1. orthorhombic La2Rh5Cu5 (space group Pmmm): r²SCAN plasma frequency 3.28 eV, r.m.s. Fermi speed 3.33 ×10⁵ m/s, bulk resistivity × electron mean free path 16.7 ×10⁻¹⁶ Ω m², ωp,min 2.22 eV, maximum plasma frequency 3.71 eV, ρλ product along the best axis 12.1 ×10⁻¹⁶ Ω m²
2. tetragonal AuAlSn (space group P4/nmm): r²SCAN C11 132 GPa, C12 71.8 GPa, C13 70.4 GPa, C33 103 GPa, C44 12.6 GPa, C66 22.4 GPa
3. FrVP2S7 (space group C2): r²SCAN+rVV10 Vzz at the P nucleus 3.20 ×10²¹ V/m², asymmetry parameter of the electric field gradient at P 0.31
4. orthorhombic Nb4Ga2N (space group Pbam): r²SCAN reflectivity at 450 nm 52 %, reflectivity at 550 nm 53 %, reflectivity at 633 nm 53 %, reflectivity at 650 nm 53 %
5. KCuBr3 (space group P21/c): r²SCAN+rVV10 volume per atom 27 Å^3/atom
6. L12 TiAl3 (space group Pm-3m): r²SCAN PDOS(EF) of titanium 3d orbitals per eV per atom of Ti 1.36, PDOS(EF) of aluminum 3p orbitals per eV per atom of Al 0.17
7. tetragonal La4AgAl3 (space group P4/mmm): r²SCAN hyperbolic bandwidth 0.00 eV, mean imaginary part of the interband dielectric function from 800 to 2500 nm 36
8. tetragonal BiAl2Se4 (space group P4/nnc): r²SCAN+rVV10 Se 4p-band center vs. VBM (occupied states) -2.04 eV